Simulation summary

Formula, Space group, observed, Theory, Remark, Result
CrCo3, I4/mmm, -, MEAM (force field), -, elastic tensor component C44 69.04 GPa; Poisson's ratio from the Hill-averaged bulk and shear moduli 0.352; aggregate compressional wave velocity VP 5.714 km s⁻¹; transverse acoustic velocity vT in polycrystalline form 2.730 km s⁻¹; θD^el 409.4 K
ScHf4Zn5, P4/mmm, -, PET-OMat-S (machine-learned potential), -, elastic tensor component C44 72.97 GPa; Poisson's ratio from the Hill-averaged bulk and shear moduli 0.322; aggregate compressional wave velocity VP 4.026 km s⁻¹; transverse acoustic velocity vT in polycrystalline form 2.063 km s⁻¹; θD^el 261.9 K
FeCo5Zn2, I4/mmm, -, PET-OMat-S (machine-learned potential), -, elastic tensor component C44 119.0 GPa; Poisson's ratio from the Hill-averaged bulk and shear moduli 0.330; aggregate compressional wave velocity VP 5.360 km s⁻¹; transverse acoustic velocity vT in polycrystalline form 2.702 km s⁻¹; θD^el 398.0 K
K2SrCr2O8, R-3m, -, PET-OMAD-S (machine-learned potential), -, elastic tensor component C44 18.27 GPa; Poisson's ratio from the Hill-averaged bulk and shear moduli 0.300; aggregate compressional wave velocity VP 4.394 km s⁻¹; transverse acoustic velocity vT in polycrystalline form 2.350 km s⁻¹; θD^el 318.8 K
TlMnVCl6, P312, -, SevenNet-0 (machine-learned potential), -, elastic tensor component C44 6.59 GPa; Poisson's ratio from the Hill-averaged bulk and shear moduli 0.358; aggregate compressional wave velocity VP 3.137 km s⁻¹; transverse acoustic velocity vT in polycrystalline form 1.477 km s⁻¹; θD^el 162.5 K
Cu11Al, P-62m, -, EAM (force field), -, elastic tensor component C44 41.21 GPa; Poisson's ratio from the Hill-averaged bulk and shear moduli 0.352; aggregate compressional wave velocity VP 4.807 km s⁻¹; transverse acoustic velocity vT in polycrystalline form 2.297 km s⁻¹; θD^el 338.3 K
Fe2MnGeN, I4/mcm, -, r2SCAN, not the ground state; doubtful, elastic tensor component C44 4.88 GPa; Poisson's ratio from the Hill-averaged bulk and shear moduli 0.417; aggregate compressional wave velocity VP 5.158 km s⁻¹; transverse acoustic velocity vT in polycrystalline form 1.944 km s⁻¹; θD^el 288.9 K
Hf3Co2Ga4, P-6, -, SevenNet-0 (machine-learned potential), doubtful: it relaxed to a cell whose proportions differ from the given one's by over 8%, elastic tensor component C44 31.59 GPa; Poisson's ratio from the Hill-averaged bulk and shear moduli 0.425
YAuAgIn, F-43m, -, PBEsol, -, elastic tensor component C44 45.39 GPa; Poisson's ratio from the Hill-averaged bulk and shear moduli 0.371; aggregate compressional wave velocity VP 3.619 km s⁻¹; transverse acoustic velocity vT in polycrystalline form 1.636 km s⁻¹; θD^el 201.3 K
TaNi, P4/nmm, -, MACE-MPA-0 (machine-learned potential), -, elastic tensor component C44 87.06 GPa; Poisson's ratio from the Hill-averaged bulk and shear moduli 0.322; aggregate compressional wave velocity VP 4.288 km s⁻¹; transverse acoustic velocity vT in polycrystalline form 2.199 km s⁻¹; θD^el 300.5 K
Fe2PtPdNi2, P4/mmm, -, EAM (force field), doubtful: it relaxed to a cell whose proportions differ from the given one's by over 8%, elastic tensor component C44 102.6 GPa; Poisson's ratio from the Hill-averaged bulk and shear moduli 0.387; aggregate compressional wave velocity VP 4.328 km s⁻¹; transverse acoustic velocity vT in polycrystalline form 1.860 km s⁻¹; θD^el 271.9 K
HfZr5In4, P4/mmm, -, PET-OMat-S (machine-learned potential), -, elastic tensor component C44 71.10 GPa; Poisson's ratio from the Hill-averaged bulk and shear moduli 0.296; aggregate compressional wave velocity VP 4.272 km s⁻¹; transverse acoustic velocity vT in polycrystalline form 2.300 km s⁻¹; θD^el 271.0 K
CaZrIr2, P4/mmm, -, PET-OMAD-S (machine-learned potential), -, elastic tensor component C44 61.64 GPa; Poisson's ratio from the Hill-averaged bulk and shear moduli 0.310; aggregate compressional wave velocity VP 4.128 km s⁻¹; transverse acoustic velocity vT in polycrystalline form 2.166 km s⁻¹; θD^el 273.6 K
CaZrO3, R3c, -, MACE-MPA-0+D3(BJ) (machine-learned potential), -, elastic tensor component C44 67.52 GPa; Poisson's ratio from the Hill-averaged bulk and shear moduli 0.301; aggregate compressional wave velocity VP 7.219 km s⁻¹; transverse acoustic velocity vT in polycrystalline form 3.852 km s⁻¹; θD^el 538.3 K
PbMn2O6, P-31m, -, CHGNet 0.3.0 (machine-learned potential), not the ground state, elastic tensor component C44 50.07 GPa; Poisson's ratio from the Hill-averaged bulk and shear moduli 0.329; aggregate compressional wave velocity VP 5.325 km s⁻¹; transverse acoustic velocity vT in polycrystalline form 2.687 km s⁻¹; θD^el 398.4 K
scheelite-type YVO4, I41/a, "YVO4 (I41/amd): Poisson's ratio = 0.33 (single crystal, Nd-doped)", PET-MAD-S 1.6 (machine-learned potential), -, elastic tensor component C44 60.34 GPa; Poisson's ratio from the Hill-averaged bulk and shear moduli 0.316; aggregate compressional wave velocity VP 6.973 km s⁻¹; transverse acoustic velocity vT in polycrystalline form 3.616 km s⁻¹; θD^el 528.6 K